{"formula": "GdO6Pb2Sb", "sg": "No. 12", "xc": "HSE06", "calculated energy gap [eV]": 3.26}
{"formula": "Li4Se8Tb3Tm", "sg": "No. 166", "xc": "HSE06", "remark": "4f levels left out", "calculated energy gap [eV]": 2.32}
{"formula": "C9H10BrNO", "sg": "No. 9", "xc": "r2SCAN+rVV10", "calculated energy gap [eV]": 3.15}
{"formula": "NiO6RuSr2", "sg": "No. 128", "xc": "r2SCAN+U", "calculated energy gap [eV]": 0.00}
{"formula": "Na5AmO4", "sg": "Immm", "xc": "HSE06", "calculated energy gap [eV]": 1.35}
{"formula": "Ba4LiPa3S12", "sg": "No. 229", "xc": "HSE06", "calculated energy gap [eV]": 2.67}
{"formula": "As3Rb5Si", "sg": "No. 62", "xc": "HSE06", "calculated energy gap [eV]": 1.23}
{"formula": "C13H11BrO2S", "sg": "No. 2", "xc": "HSE06", "calculated energy gap [eV]": 4.04}
{"formula": "NpO6SrTm", "sg": "No. 163", "xc": "HSE06", "remark": "4f levels left out", "calculated energy gap [eV]": 3.21}
{"formula": "AgCl6Cs2Pm", "sg": "No. 225", "xc": "r2SCAN+rVV10", "remark": "4f levels left out", "calculated energy gap [eV]": 4.22}
{"formula": "C14H9ClN2O2S", "sg": "P-1", "xc": "HSE06", "calculated energy gap [eV]": 3.01}
{"formula": "C9H13NO3", "sg": "P21", "xc": "HSE06", "calculated energy gap [eV]": 4.60}